monoclinic HfO2, Ti-on-Hf substitution adjacent to a Sn-on-Hf substitution, q = 0
functional: r²SCAN
remark: such values missed their lab check, which had only other elements
initial-state Hf 4f binding-energy shift from the perfect crystal (one atom 3.2 Å from the defect's centre): -0.02 eV
initial-state Hf 4f binding-energy shift from the perfect crystal (one atom 4.4 Å from the defect's centre): 0.00 eV